DFT results

melilite-type Nd₂Be₂SiO₇; at 0 K, r2SCAN+rVV10; largest clamped Pockels coefficient r 0.45 pm/V; clamped n³r in the best direction 2.91 pm/V; clamped n³r over the permittivity along the field in the best direction 0.29 pm/V
MgCdZn₂S₄ [I4̄2m]; at 0 K, r2SCAN; largest clamped Pockels coefficient r 2.01 pm/V; largest clamped n³r over the permittivity along the field 2.75 pm/V; clamped n³r in the best direction 22.3 pm/V